Simulation summary

Crystal	Case	Functional	Result
transition structure for Mo(OH)2I2 formation by gas-phase addition of H2 to MoO2I2	singlet path	ωB97X-D3(BJ)	d(H–H) of the breaking bond 1.08 Å; MBO of the breaking H–H bond 0.41; r(H–O) for the bond being formed 1.27 Å; MBO of the forming H–O bond 0.45
intermediate of the gas-phase oxidative addition Rh(MeCp) + H2 → RhH2(MeCp)	triplet, with both the old and the new bonds	ωB97X-D3(BJ)	distance between the two H atoms of the breaking bond 0.87 Å; Mayer index for the H–H bond that undergoes scission 0.63; separation of the rhodium and hydrogen atoms between which the reaction forms a bond 1.72 Å; MBO of the Rh–H bond that forms in the reaction 0.38